With r2SCAN, we obtain for the fluorite-type nickel disilicide(311) surface (d_slab = 14.6 Å) a work function of 4.97 eV. Experimentally, NiSi2 (Fm-3m) has a work function of 5.03 eV. With PBEsol, we obtain for neutral Zn on the Y site (Zn_Y) in YZnGa2 (P4/mmm) (32 atoms per supercell) a density of states within about 0.4 eV of the Fermi level of 0.392 states/eV per atom. Calculations on neutral Si on the Cu site (Si_Cu) (6-fold site) in CaCu6Si2 (P4/mmm) (36-atom simulation cell, with respect to the elemental phases) with HSE06 (remark: doubtful: it includes the strain energy of another functional's geometry) yield a formation energy of 0.05 eV. With r²SCAN-L, we obtain for ZrPtIn2 (P4/mmm) a calculated band gap of 0.00 eV. Calculations on the (10-10) surface of rhombohedral Ni3Se2 (R32) (5.1 Å film) with PBEsol yield a calculated band gap of 0.00 eV. With HSE06+D3(BJ), we obtain for selenium disulfide (P1) a calculated widest gap near the Fermi level of 2.419 eV and a calculated gap between filled and empty levels of 2.419 eV. Calculations on ThCrS3 (Pnma) with PBEsol (remark: not the ground state) yield a density of states within about 0.4 eV of the Fermi level of 0.510 states/eV per atom, a spin polarisation near the Fermi level of -16.57 % and a largest spin moment on one atom of 2.134 μB. Calculations on Si substituting for Ga (site 4 of 4) in Ga8P7As (Fmm2) (1 in 24) with PET-MAD-S 1.6 (machine-learned potential) yield a substitution energy of 0.70 eV. Calculations on the Ti2Pt3(010) surface (Cmcm) (d_slab = 4.7 Å) with rev-vdW-DF2 (remark: doubtful: it includes the strain energy of another functional's geometry) yield a surface energy of 1.86 J/m². With HSE06, we obtain for Y3Ru2Ni (P4/mmm) (remark: doubtful: it includes the strain energy of another functional's geometry) a formation energy of -0.46 eV per atom. Calculations on a neutral S vacancy (V_S) in FeCo2S4 (I41/amd) (28 atoms per supercell) with HSE06 yield a density of states within about 0.4 eV of the Fermi level of 0.029 states/eV per atom, a spin polarisation near the Fermi level of 37.76 %, a net spin moment of the cell of 16 μB and a largest spin moment on one atom of 3.504 μB. With HSE06, we obtain for the CuSnSb(11-20) surface (P3m1) (d_slab = 6.1 Å) (remark: doubtful) a density of states within about 0.2 eV of the Fermi level of 0.270 states/eV per atom. With HSE06, we obtain for a neutral Sc vacancy (V_Sc) in ScNi2Zn (P4/mmm) (32 atoms per supercell) a density of states within about 0.4 eV of the Fermi level of 0.308 states/eV per atom. Calculations on Cu2NiO3 (Pmmn) with PBEsol+SOC (remark: not the ground state) yield a magnetic moment of 0.29 μB per atom. With rSCAN, we obtain for Na2TaBiO6 (R3) a calculated widest gap near the Fermi level of 1.700 eV and a calculated gap between filled and empty levels of 1.700 eV. With HSE06, we obtain for the FrGaSSe(100) surface (P-1) (d_slab = 11.1 Å) an electron affinity of 2.40 eV. Calculations on BaCa3Zn4Sn4 (Cm) with PBEsol yield a density of states within about 0.4 eV of the Fermi level of 0.182 states/eV per atom. With r2SCAN, we obtain for Cs2Fe4SbP3 (Amm2) a volume of 22.2 Å³ per atom. With BEEF-vdW, we obtain for Cs4CrTe4 (I-42m) a magnetic moment of 0.22 μB per atom. Calculations on a neutral Ga vacancy (V_Ga) (next to 2 Ga and 4 Zn) in Zn3Ga5 (R-3m) (Ga-rich limit, 32-atom supercell) with r2SCAN (remark: doubtful) yield a formation energy of 0.01 eV. Calculations on a neutral Ni vacancy (V_Ni) in Ca2Ni2Zn (Immm) (40 atoms per supercell) with HSE06 yield a density of states within about 0.4 eV of the Fermi level of 0.378 states/eV per atom. With AM05, we obtain for Zr6AlGaP (P-6) (remark: doubtful: it includes the strain energy of another functional's geometry) an energy of mixing from Zr6Al2P and Zr6Ga2P in the P-62m structure of 0.012 meV/atom. Calculations on a neutral native O interstitial (O_i) in HfNbTi2O8 (C222) (36 atoms per supercell) with PBEsol yield a density of states within about 0.4 eV of the Fermi level of 0.330 states/eV per atom, a net spin moment of the cell of 0.000 μB and a largest spin moment on one atom of 0.000 μB. With r2SCAN, we obtain for GdCuCd (P-62m) a calculated band gap of 0.00 eV. Calculations on the (110) surface of Fe8Ni (I4/mmm) (11.9 Å film) with PET-OMat-S (machine-learned potential) yield a surface energy of 2.52 J/m². With MACE-MPA-0 (machine-learned potential), we obtain for the MgBeZnTe3(11-20) surface (P3m1) (d_slab = 6.4 Å) a surface energy of 0.23 J/m². Calculations on the Mg2Ir3Sb(10-10) surface (P-3m1) (d_slab = 3.8 Å) with rev-vdW-DF2 yield a density of states within about 0.2 eV of the Fermi level of 1.113 states/eV per atom. Calculations on the NiSn6Bi(110) surface (C2/m) (d_slab = 3.4 Å) with r²SCAN+rVV10 (remark: doubtful) yield a work function of 4.57 eV. With LDA, we obtain for the Pb3SeTe2(100) surface (Pmmn) (d_slab = 8.9 Å) an ionization energy of 4.78 eV. With PBEsol, we obtain for Hf3TiGa2Si4 (Cm) a formation energy of -0.63 eV per atom. With HSE06, we obtain for a neutral B interstitial in Sr2Zn4GaSn3 (P-4m2) (30-atom cell, from the pure elements) (remark: doubtful: it includes the strain energy of another functional's geometry) a formation energy of 3.01 eV. Calculations on the MgLaNi2P2(11-20) surface (P-3m1) (d_slab = 4.0 Å) with r2SCAN yield a work function of 3.45 eV.